First-principles data

PBEsol run on K2CdBrCl3 (Cm, No. 8) finished: cell volume per atom = 28 Å3/atom
PET-OMAD-S (machine-learned potential) run on ordered ZrSiTe0.5Se0.5 (P4mm, No. 99) finished: bulk modulus B = 82 GPa
optB86b-vdW run on At2I (C2, No. 5) finished: calculated band gap = 0.8 eV
TM run on Pb2VO4 (I4/mmm, No. 139) finished: heat of formation = -1.7 eV atom⁻¹
HSE06 run on NbMo2C2N (Amm2, No. 38) (remark: without LO-TO splitting) finished: highest Γ-point phonon frequency = 652 1/cm
optB88-vdW run on SrAgPt2Sn (I-4m2) finished: cell volume per atom = 23 Å3/atom
r²SCAN+rVV10 run on WNbRuCu (P2/m, No. 10) finished: heat of formation = 0.1 eV atom⁻¹
PET-OMat-S (machine-learned potential) run on PbGe4SiN8 (R3m, No. 160) finished: single-crystal elastic constant C44 = 133.0 GPa, Voigt-Reuss-Hill Poisson ratio ν_VRH = 0.200, longitudinal wave velocity of the polycrystalline aggregate = 7.327 km/s, transverse wave speed c_T in a polycrystalline solid = 4.488 km/s, Debye temperature Θ_D from the average sound velocity = 666.4 K
LDA run on Cs3OI (Pm-3m, No. 221) finished: heat of formation = -1.7 eV atom⁻¹
r²SCAN+rVV10 run on LiAgAl2Te2Se2 (C2, No. 5) (remark: doubtful) finished: hole conductivity effective mass (directional harmonic mean) = 0.620 mₑ
PBEsol run on LaPdIrGe2 (I-4m2) finished: heat of formation = -0.8 eV atom⁻¹
WC run on Mg2AgZn2Hg (C2/m), +2.25% biaxial strain in the (001) plane finished: calculated band gap = 0.0 eV